InGa3SbAs3 (Amm2), at 1 GPa / SevenNet-l3i5 (machine-learned potential) (remark: without LO-TO splitting) / top zone-centre optical mode: 219 cm-1
La4Ga2SiGe5 (C2) / GGA-PBEsol / mean density of states in a window of roughly ±0.4 eV centred on EF: 0.444 states/eV per atom / maximum zone-centre phonon frequency ω_max of the modelled cell: 334.4 cm-1
Na2Ag2ThS4 (C2/m) / GGA-PBEsol / V/N: 22.1 Å3/atom
ordered Sc2Te0.5Se2.5 (C2) / r²SCAN / V/N: 25.3 Å3/atom
As4Se3 (R-3m) / rVV10 / incompressibility: 44 GPa
ordered Ta0.75Nb0.25W (Pmm2) / r2SCAN+rVV10 / mean density of states in a window of roughly ±0.2 eV centred on EF: 0.864 states/eV per atom
Lu2Ni2GeSi (P-6m2) / PET-OMat-S (machine-learned potential) / incompressibility: 105 GPa
LuFeNO (P4/mmm) / GGA-PBEsol / E_form: -1.43 eV atom⁻¹
WMoSiGe3 (Amm2) / PET-OMAD-S (machine-learned potential) / incompressibility: 186 GPa
TiW3CN3 (P-6m2) / r²SCAN / density: 13.50 g cm⁻³ / ⟨dNN⟩: 2.171 angstrom / a-axis length: 5.757 angstrom / c lattice constant: 2.800 angstrom / average of the 6 shortest interatomic distances from the Ti site: 2.167 angstrom
Mg2CdZn3S6 (P3m1) / HSEsol / calculated lowest direct bandgap: 1.810 eV
CdI2Cl (C2) / HSE06 (remark: doubtful) / me*: 1.33 m_e